Crystal; Symmetry; System; Method; Remark; Result
ZrN (zirconium nitride); No. 225; one P atom captured by the N monovacancy, nearest neighbors of P: 6 Zr; r²SCAN; -; "shortest P-Zr interatomic distance 2.43 Å; off-centre distance of phosphorus from the closest ideal nitrogen site (vacated) 0.00 Å"
a Si vacancy with added 4 H near the interface of Si4O5N2 on Si(001); -; 1.0 Å into the Si from interface 1; HSE; "one site in one model; one charge is only metastable; the defect moves or rebonds away from this site; this method missed its lab check"; +1/0 trap level above the silicon valence band edge -0.84 eV
Ta solute at the fcc Rh Σ3 (111)[1-10] STGB (coherent twin); -; 1.33 solutes per nm² of boundary; RPBE; the same calculation in r2SCAN missed its lab check; impurity segregation energy at its preferred segregation site, relative to its preferred site in bulk rhodium (negative if bound) -0.07 eV
AlH(CH3)2 + CH3CH2OH → Al(CH3CH2O)(CH3)2 + H2 (gas-phase protonolysis); -; -; ωB97M-V//ωB97X-D3(BJ); -; "molar reaction enthalpy ΔrH at T = 298 K -132.7 kJ mol⁻¹; reaction Gibbs energy ΔrG at 100 °C and 1 bar -116.9 kJ mol⁻¹; reaction Gibbs energy ΔrG at 200 °C and 1 bar -112.3 kJ mol⁻¹; reaction Gibbs energy ΔrG at 300 °C and 1 bar -107.9 kJ mol⁻¹; reaction Gibbs energy ΔrG at 400 °C and 1 bar -103.6 kJ mol⁻¹"